Computed values

* Bi₃InSe₃Te₃, two-dimensional (2D) nanosheet: DFT (LDA) ionization potential 5.8 eV
* trigonal Al₃AsSb₂ (P3m1): GW (G0W0@PBE) calculated Eg (direct) 0.917 eV